Computed values

compound; space group; case; functional; surface energy [J m-2]
hexagonal K₃Bi; P6₃/mmc; (0001) slab, thickness t = 5.4 Å; r²SCAN; 0.2
tetragonal PdCu₈; I4/mmm; (100) slab, thickness t = 7.6 Å; r²SCAN; 1.8